Simulation summary

compound, symmetry, case, theory, volume per atom [Å3/atom]
InScGaAlO₆, "R3, rhombohedral", 1/1 SL, DFT (PBEsol), 10.7